Simulation summary

We ran r2SCAN on HSE06 geometries on the Al-Be pair (AlB–BeB) in h-BN (at the measured lattice, charge 0, spin 1/2, about C1 symmetry, nucleus: Be with 3 N at 1.54 to 1.59 Å, part of the defect, 1.59 Å from the atom with the most spin) and found that its ⁹Be Fermi contact parameter is 5.92 MHz, its axial component b of the beryllium-9 hyperfine tensor (A∥ = A_iso + 2b) is -1.55 MHz, its quadrupole interaction constant eQV_zz/h for ⁹Be is 2.21 MHz and its net unpaired spin inside the atomic Voronoi polyhedron is 0.004 electrons.
We ran PBEsol on HSE06 geometries on the Be-Ti pair (BeSi–TiSi) in 4H-SiC (space group P6_3mc) (4H polytype, charge -1, spin 1/2, on the hexagonal site of Si and the quasi-cubic site of Si, about C1 symmetry, nucleus: Be with 3 C at 1.82 to 1.84 Å, part of the defect, 2.25 Å from the atom with the most spin) and found that its ⁹Be Fermi contact parameter is 0.44 MHz, its axial component b of the beryllium-9 hyperfine tensor (A∥ = A_iso + 2b) is -1.14 MHz, its quadrupole interaction constant eQV_zz/h for ⁹Be is 1.39 MHz and its net unpaired spin inside the atomic Voronoi polyhedron is 0.049 electrons.
We ran r2SCAN on HSE06 geometries on the Be-Be pair (BeAl–BeAl) in AlN (aluminum nitride) (charge -1, spin 1/2, about Cs symmetry, nucleus: Be with 3 N at 1.71 to 1.73 Å, part of the defect, 2.6 Å from the atom with the most spin) and found that its ⁹Be Fermi contact parameter is 2.21 MHz, its axial component b of the beryllium-9 hyperfine tensor (A∥ = A_iso + 2b) is -0.61 MHz, its quadrupole interaction constant eQV_zz/h for ⁹Be is 1.93 MHz and its net unpaired spin inside the atomic Voronoi polyhedron is 0.010 electrons.
We ran PBEsol on HSE06 geometries on the Be-vacancy pair (BeGa–VAs) in GaAs (gallium arsenide) (charge +1, spin 1/2, about Cs symmetry, nucleus: Be with 3 As at 2.20 to 2.21 Å, part of the defect, 4.4 Å from the atom with the most spin) (remark: this charge is never the stable one) and found that its ⁹Be Fermi contact parameter is -1.24 MHz, its axial component b of the beryllium-9 hyperfine tensor (A∥ = A_iso + 2b) is -0.28 MHz, its quadrupole interaction constant eQV_zz/h for ⁹Be is 1.59 MHz and its net unpaired spin inside the atomic Voronoi polyhedron is 0.042 electrons.